Within r2SCAN, the C2 O2 Sc1 Zr2(0001) surface (R-3m, rhombohedral) is found to have an E<sub>vac</sub> − E<sub>F</sub> of 5.48 eV.
Within r2SCAN+rVV10, Cu1 K1 P1 Rb1 (P2<sub>1</sub>/m, monoclinic) is found to have a formation energy from the elements of -0.41 eV atom⁻¹.
Within r2SCAN, Bi2 Cu5 Ni2 Sn6 (P-3m1, trigonal) is found to have an atomic volume of 19.5 Å^3/atom.
Hf1 Mg1 Mn1 O4 (P4<sub>1</sub>22, tetragonal) was studied in r2SCAN+U, where its maximum local magnetic moment equals 4.09 μ_B, its saturation magnetization equals 0.00 T and its energy of the lowest non-ferromagnetic order relative to the ferromagnetic state equals -9 meV per magnetic atom.
Mg4ZnSe5 (R3m) was studied in r2SCAN+rVV10, where its atomic volume equals 25.3 Å^3/atom.
Within r2SCAN+rVV10, Ba2 O3 Pd1 (Immm, orthorhombic) is found to have a calculated density of 6.88 g/cm³, an energy above the convex hull of competing phases of -67 meV atom⁻¹ and a cohesive energy E<sub>c</sub> of 5.16 eV atom⁻¹.
Ba3 N39 Na6 Zr26 (P3, trigonal) was studied in r2SCAN, where its bulk modulus K equals 131 GPa.
Within r2SCAN, Al2 Cs1 Cu1 S4 (Ima2, orthorhombic) is found to have a calculated density of 2.78 g/cm³ and a cohesive energy E<sub>c</sub> of 4.16 eV atom⁻¹.
Within r2SCAN, Ba1 Ir1 Ni1 (Imma, orthorhombic) is found to have a formation energy from the elements of -0.03 eV atom⁻¹.
Zr4O (P63/mmc) (face: (0 0 1)) was studied in r2SCAN, where its surface energy weighted by Wulff facet area fractions equals 1.73 J m-2, its particle flatness (Wulff model) equals 1, its elongation of the crystal's equilibrium form equals 1.01, its degree of sphericity of the equilibrium crystal habit equals 0.96, its E<sub>f</sub> of a 5 nm nanoparticle equals -0.882 eV atom⁻¹ and its contribution of {0001} to the surface area of the equilibrium crystal shape (ECS) equals 10 %.
Within r2SCAN, the Ag2 O2 Zn1(100) surface (P4<sub>1</sub>2<sub>1</sub>2, tetragonal) (remark: may be polar) is found to have a specific surface energy of 0.97 J m-2.
Within r2SCAN, Au4 Ba1 In4 (P4<sub>2</sub>/nmc, tetragonal) is found to have a calculated density of 10.37 g/cm³, an energy above the convex hull of competing phases of 17 meV atom⁻¹, a cohesive energy E<sub>c</sub> of 3.31 eV atom⁻¹ and a DOS at the Fermi level of 0.43 per eV per atom.
C2 Hf1 Mo1 (R-3m, rhombohedral) was studied in r2SCAN, where its surface energy weighted by Wulff facet area fractions equals 1.47 J m-2, its Wulff area fraction of the main facet family equals 100 %, its particle flatness (Wulff model) equals 1, its elongation of the crystal's equilibrium form equals 1.01, its degree of sphericity of the equilibrium crystal habit equals 0.81 and its E<sub>f</sub> of a 5 nm nanoparticle equals -0.376 eV atom⁻¹.
Within PBEsol, B2 C2 Mg1 (Cmce, orthorhombic) (compare: elements) is found to have a PBEsol equilibrium volume of 9.48 Å^3/atom and an E<sub>f</sub> (PBEsol) of -0.144 eV atom⁻¹.
Within r2SCAN+U, Al10 Fe1 Mo9 O30 (P1, triclinic) is found to have a formation energy from the elements of -2.56 eV atom⁻¹.
Gd1 O28 Si8 Y7 (P2, monoclinic) was studied in r2SCAN (remark: the magnetic order is undecided), where its magnetization M equals 0.16 μ_B/atom.